Compound; Symmetry; Functional; Ag–In nearest-neighbor distance [Å]; Dy–Ag nearest-neighbor distance [Å]
InAg2Dy; Fm-3m, cubic; DFT (r2SCAN); 3.00; 3.00